{"formula": "ordered Ba0.5Sr0.5Ni2", "sg": "Immm", "xc": "r2SCAN", "remark": "without LO-TO splitting", "highest zone-center phonon frequency [cm⁻¹]": 265}
{"formula": "CdGa4Bi4Te", "sg": "R3m", "case": "biaxially strained by +1.5% in the (11-20) plane", "xc": "PET-OMat-S+D3(BJ) (machine-learned potential)", "remark": "without LO-TO splitting", "highest zone-center phonon frequency [cm⁻¹]": 185}
{"formula": "NbIrSi", "sg": "F-43m", "xc": "PBE0+SOC", "remark": "without LO-TO splitting", "highest zone-center phonon frequency [cm⁻¹]": 299}
{"formula": "CdAs2", "sg": "I4122", "case": "-4.5% biaxial strain in the (110) plane", "xc": "LDA", "remark": "without LO-TO splitting", "highest zone-center phonon frequency [cm⁻¹]": 270}
{"formula": "Hf3NbC4", "sg": "Pm-3m", "xc": "HSE06", "remark": "without LO-TO splitting", "highest zone-center phonon frequency [cm⁻¹]": 605}
{"formula": "Ti3Sn", "sg": "Pm-3m", "case": "under uniaxial strain of +0.5% in the [111] direction", "xc": "r2SCAN", "remark": "without LO-TO splitting", "highest zone-center phonon frequency [cm⁻¹]": 251}
{"formula": "Ga3TeSe2", "sg": "Cm", "case": "(001) biaxial strain, ε_∥ = +1%, ε_⊥ = 0", "xc": "PET-OMAD-S+D3(BJ) (machine-learned potential)", "remark": "without LO-TO splitting", "highest zone-center phonon frequency [cm⁻¹]": 295}
{"formula": "CdCN2 (cadmium cyanamide)", "sg": "R-3m", "case": "(0001) biaxial strain, ε_∥ = +1%, ε_⊥ = 0", "xc": "r2SCAN+D3(BJ)-ATM", "remark": "without LO-TO splitting", "highest zone-center phonon frequency [cm⁻¹]": 2033}
{"formula": "cassiterite (tin dioxide)", "xc": "PET-OMat-S+D3(BJ) (machine-learned potential)", "remark": "without LO-TO splitting", "highest zone-center phonon frequency [cm⁻¹]": 725, "measured": "highest zone-centre phonon 777 cm⁻¹ (rutile, single crystal, B2g mode)"}
{"formula": "BaSrMgTe3", "sg": "Cmcm", "xc": "r2SCAN", "remark": "without LO-TO splitting", "highest zone-center phonon frequency [cm⁻¹]": 269}
{"formula": "MgCN2 (magnesium cyanamide)", "sg": "Pnma", "xc": "r2SCAN", "remark": "without LO-TO splitting", "highest zone-center phonon frequency [cm⁻¹]": 2137}
{"formula": "ordered In0.4Ga0.6As0.4Sb0.6", "sg": "R3m", "case": "biaxially strained by +1% in the (10-10) plane", "xc": "PET-OMAD-S (machine-learned potential)", "remark": "without LO-TO splitting", "highest zone-center phonon frequency [cm⁻¹]": 236}
{"formula": "VMn3", "sg": "Pm-3m", "xc": "WC", "remark": "without LO-TO splitting", "highest zone-center phonon frequency [cm⁻¹]": 372}
{"formula": "Sn4PbSi3", "sg": "R3m", "xc": "LDA", "remark": "without LO-TO splitting", "highest zone-center phonon frequency [cm⁻¹]": 447}
{"formula": "Ca4TeSI2", "sg": "P2/m", "case": "constrained to the Ba4TeSI2 lattice", "xc": "PBEsol", "remark": "without LO-TO splitting", "highest zone-center phonon frequency [cm⁻¹]": 192}
{"formula": "Sc3Se2O2", "sg": "C2/m", "xc": "SevenNet-l3i5 (machine-learned potential)", "remark": "without LO-TO splitting", "highest zone-center phonon frequency [cm⁻¹]": 389}
{"formula": "Pt2IrGe", "sg": "Fmmm", "xc": "PET-OMat-S (machine-learned potential)", "remark": "without LO-TO splitting", "highest zone-center phonon frequency [cm⁻¹]": 255}
{"formula": "Mg2Al2O5", "sg": "Ima2", "xc": "r2SCAN+D3(BJ)", "remark": "without LO-TO splitting", "highest zone-center phonon frequency [cm⁻¹]": 853}
{"formula": "HfTiNbGa", "sg": "P4mm", "xc": "r2SCAN", "remark": "without LO-TO splitting", "highest zone-center phonon frequency [cm⁻¹]": 249}
{"formula": "Sn3Si6C", "sg": "Imm2", "case": "+3% biaxial strain in the (001) plane, other dimensions held", "xc": "PET-OMat-S (machine-learned potential)", "remark": "without LO-TO splitting", "highest zone-center phonon frequency [cm⁻¹]": 436}
{"formula": "ScNbS4", "sg": "P2/c", "xc": "PET-MAD-S 1.6 (machine-learned potential)", "remark": "without LO-TO splitting", "highest zone-center phonon frequency [cm⁻¹]": 444}
{"formula": "Cs2BaCd2O4", "sg": "C2/m", "xc": "MACE-MPA-0+D3(BJ) (machine-learned potential)", "remark": "without LO-TO splitting", "highest zone-center phonon frequency [cm⁻¹]": 444}
{"formula": "ReB2-type RuB2", "sg": "P63/mmc", "case": "+2% uniaxial strain along [0001], other dimensions held", "xc": "HSE06", "remark": "without LO-TO splitting", "highest zone-center phonon frequency [cm⁻¹]": 697}
{"formula": "MgAuZn", "sg": "Pm", "xc": "PET-MAD-S 1.6 (machine-learned potential)", "remark": "without LO-TO splitting", "highest zone-center phonon frequency [cm⁻¹]": 284}
{"formula": "RuRhPtAl3", "sg": "Amm2", "case": "-3% biaxial strain in the (001) plane", "xc": "PET-OMAD-S (machine-learned potential)", "remark": "without LO-TO splitting", "highest zone-center phonon frequency [cm⁻¹]": 390}
{"formula": "YCo2Si2", "sg": "I4/mmm", "case": "on the lattice of CaCo2Si2", "xc": "HSE06", "remark": "without LO-TO splitting", "highest zone-center phonon frequency [cm⁻¹]": 409}
{"formula": "AlVO4 (aluminum vanadate)", "sg": "P2/c", "xc": "r2SCAN", "remark": "without LO-TO splitting", "highest zone-center phonon frequency [cm⁻¹]": 857}
{"formula": "CoPdZn2N", "sg": "P4/mmm", "xc": "HSE06", "remark": "without LO-TO splitting", "highest zone-center phonon frequency [cm⁻¹]": 704}
{"formula": "CuAlSnSe4", "sg": "I-4", "xc": "r2SCAN", "remark": "without LO-TO splitting", "highest zone-center phonon frequency [cm⁻¹]": 348}
{"formula": "LaPdMnGe2", "sg": "I-4m2", "case": "biaxially strained by +2% in the (110) plane", "xc": "HSE06", "remark": "without LO-TO splitting", "highest zone-center phonon frequency [cm⁻¹]": 216}
{"formula": "ordered In0.6Ga0.2Al0.2Sb", "sg": "R3m", "case": "[0001]–[1-100] shear strain: +3%", "xc": "r2SCAN", "remark": "without LO-TO splitting", "highest zone-center phonon frequency [cm⁻¹]": 313}
{"formula": "Ag2HgGeTe4", "sg": "I-4", "case": "-0.75% biaxial strain in the (001) plane", "xc": "SG4", "remark": "without LO-TO splitting", "highest zone-center phonon frequency [cm⁻¹]": 211}